Calculations on Cs2SnI6 (Fm-3m, no. 225) with DFT-r2SCAN (remark: doubtful: it includes the strain energy of another functional's geometry) yield an E_f of -1.23 eV per atom.